When a (10-10) thin film of CdSe (~11 Å thick, outermost Se replaced by S) is calculated with LDA, the electron affinity is 4.84 eV. We ran PBEsol on Si substituting for B in Ga2AlBN4 (space group P-42m) (1 in 4) and found that its calculated maximum gap around the Fermi energy is 2.798 eV and its calculated HOMO-LUMO gap is 0.000 eV. We ran rVV10 on ZrSnSe4 (space group Cmc21) and found that its lowest Γ-point phonon frequency excluding acoustic modes (imaginary reported as negative) is 21.44 cm^-1. When Pd5Au2Zn2 (space group C2/m) is calculated with HISS, the calculated band gap E_g is 0.00 eV. We ran PBEsol on a neutral Sn-on-Se antisite (site 2 of 2) in La4SnSbSe2 (space group P2/m) (32-atom cell, from the pure elements) and found that its energy of formation is 2.66 eV. We ran HSE06 on the (0001) surface of Au3AgSn3 (space group R-3) (11.5 Å film) (remark: doubtful: it includes the strain energy of another functional's geometry) and found that its specific surface energy is 0.35 J m⁻². We ran LDA on a neutral As vacancy (site 1 of 6) in InGaAl4As6 (space group Cm) (36-atom cell) (remark: doubtful: the moment doesn't fit the electron count, so bands are partly filled on this k-mesh) and found that its cell spin magnetic moment is 0.774 μ_B and its largest single-site spin moment (m_max) is 0.122 μ_B. When MgHgSe2 (space group Cm) is calculated with HSE03, the calculated lowest direct bandgap is 1.304 eV. When the Va_Cu× defect in Zr4NiCu (space group P4/mcc, tetragonal) (24-site supercell) is calculated with BEEF-vdW, the DOS within ~0.4 eV of E_F is 1.207 states/eV per atom. When Mg2Pt6B (space group Fm-3m) is calculated with PBEsol, the DOS within ~0.4 eV of E_F is 0.479 states/eV per atom. We ran WC on the Ta_Ti defect in cubic TiAl3 (sublattice concentration 1/8) and found that its DOS within ~0.4 eV of E_F is 0.564 states/eV per atom. When a CsVI3(10-10) slab (space group P6_3/mmc, hexagonal) (20.7 Å thick film) is calculated with r2SCAN+D3(BJ)-ATM (remark: not the ground state), the electron affinity is 2.24 eV. When the Sr_Y× defect (site 1 of 3) in SrY3Zn4 (space group P4/mmm, tetragonal) (relative to the pure elements, supercell of 32 atoms) is calculated with HSE06 (remark: doubtful: it includes the strain energy of another functional's geometry), the energy of formation is 0.76 eV. We ran r2SCAN on CrMn2C (space group Cmcm, orthorhombic) and found that its DOS within ~0.2 eV of E_F is 0.953 states/eV per atom, its Voigt–Reuss–Hill shear modulus is 143.3 GPa, its VRH Young's modulus is 374.9 GPa, its ν_VRH is 0.308, its polycrystalline longitudinal elastic wave velocity v_l is 8.053 km s⁻¹ and its polycrystalline transverse sound velocity is 4.242 km s⁻¹. We ran HSEsol on the (100) surface of Zn2SnGeAs4 (space group I-4) (8.6 Å film) (remark: doubtful: it includes the strain energy of another functional's geometry) and found that its specific surface energy is 0.96 J m⁻². We ran r2SCAN on the Sb_Te defect in RbAuTe (space group P6_3/mmc, hexagonal) (sublattice concentration 1/8) (remark: doubtful) and found that its cell spin magnetic moment is 0.335 μ_B and its largest single-site spin moment (m_max) is 0.035 μ_B. We ran HSE06+D3(BJ) on a neutral Se vacancy in TeSe2 (space group C2) (24-atom cell, Te-rich) (remark: doubtful: it includes the strain energy of another functional's geometry) and found that its energy of formation is 1.56 eV. When a RhCo5Ni(11-20) slab (space group R3m, rhombohedral) (6.3 Å thick film) is calculated with PBEsol, the calculated band gap E_g is 0.00 eV. We ran rev-vdW-DF2 on a Hf5Te4(110) slab (space group I4/m, tetragonal) (15.0 Å thick film) and found that its DOS within ~0.2 eV of E_F is 0.542 states/eV per atom. When the (100) surface of CaTi2Ir2 (space group I4/mmm) (4.2 Å film) is calculated with TASK, the DOS within ~0.2 eV of E_F is 0.606 states/eV per atom. When the N_i× defect in BaSrRhGe (space group R3m, rhombohedral) (relative to the pure elements, supercell of 28 atoms) is calculated with PBEsol (remark: doubtful), the energy of formation is 0.28 eV. When the F_O defect in AgZn2AlO4 (space group I-42m, tetragonal) (sublattice concentration 1/20) is calculated with SCAN+rVV10 (remark: doubtful: it includes the strain energy of another functional's geometry), the energy of substitution is 0.02 eV. We ran AM05 on the Va_Mg× defect (site 3 of 3) in SrMg5Y4 (space group P4/mmm, tetragonal) (relative to the pure elements, supercell of 40 atoms) (remark: doubtful: it includes the strain energy of another functional's geometry) and found that its energy of formation is 1.84 eV. We ran r2SCAN+D3(BJ)+SOC on a Pt3Sn(0001) slab (space group P6_3/mmc, hexagonal) (9.2 Å thick film) and found that its WF is 5.17 eV. When a (10-11) thin film of Zn4Al (~10 Å slab cut parallel to the {733} planes of the cubic parent structure) is calculated with HSE06, the calculated band gap E_g is 0.00 eV. When CdZn2HgS3Se (space group P1, triclinic) is calculated with r2SCAN (remark: doubtful: it includes the strain energy of another functional's geometry), the formation energy per atom is -0.68 eV atom⁻¹. We ran r2SCAN+D3(BJ)-ATM on the (11-20) surface of ZrTa2WC4 (space group R3m) (7.9 Å film) and found that its DOS within ~0.2 eV of E_F is 0.399 states/eV per atom. We ran HSE06 on the H_i× defect in Sr2AgSn5 (space group I4mm, tetragonal) (32-site supercell) and found that its DOS within ~0.4 eV of E_F is 0.335 states/eV per atom. We ran PBEsol on the (110) surface of SmTl (space group Pm-3m) (13.7 Å film) and found that its WF is 3.31 eV. We ran r2SCAN on Y2Rh5As2 (space group P4/mmm, tetragonal) and found that its length of lattice vector a is 4.182 Å and its c-axis lattice parameter is 8.801 Å. When the Zn_Cd defect (site 3 of 3) in MgCd5Te6 (space group P2, monoclinic) (sublattice concentration 1/10) is calculated with MACE-MPA-0 (machine-learned potential), the energy of substitution is 0.07 eV. When a freestanding sheet of HfZrVS6 (space group Cm, monoclinic) (layer count 1) is calculated with r2SCAN+D3(BJ), the largest single-site spin moment (m_max) is 1.075 μ_B.